Simulation summary

Compound & Symmetry & System & Theory & Surface formation energy [J m-2] \\
\hline
CsAg3Te2(111) & C2/m & - & r2SCAN+rVV10 & 0.37 \\
Na2SnS2(001) & Pnma & - & r2SCAN+rVV10 & 0.33 \\
Hf3InN(010) & Cmcm & - & r²SCAN & 1.83 \\
Fe4RhGe & P4/mmm & (103) surface & r²SCAN & 1.96 \\
Mg2Pt & I4/mcm & (101) surface & r²SCAN & 1.21 \\
CoPd3Bi8(100) & P2/m & no spin & r2SCAN+rVV10 & 0.88 \\
Ti2Sn3O10 & Cmm2 & (010) surface & r2SCAN+rVV10 & 1.16 \\
Sr4BiAsO & I4mm & (110) surface & r2SCAN+rVV10 & 0.72 \\